{"formula": "W2GeSi3", "sg": "Amm2, #38", "case": "(010) face, 6.9 Å film", "xc": "PBE", "surface energy σ [J/m^2]": 2.06}
{"formula": "scandium zirconium silicide (ScZr3Si4)", "sg": "Imm2, #44", "case": "(100) face, 9.5 Å film", "xc": "rVV10", "remark": "doubtful: it includes the strain energy of another functional's geometry", "surface energy σ [J/m^2]": 2.28}
{"formula": "zirconium titanium oxide (ZrTi3O8)", "sg": "Cmmm, #65", "case": "(010) face, 9.8 Å film", "xc": "PBE", "remark": "doubtful: it includes the strain energy of another functional's geometry", "surface energy σ [J/m^2]": 0.72}
{"formula": "RhCoAl2 intermetallic", "sg": "P4/mmm, #123", "case": "(110) face, 6.2 Å film", "xc": "PBE", "surface energy σ [J/m^2]": 1.97}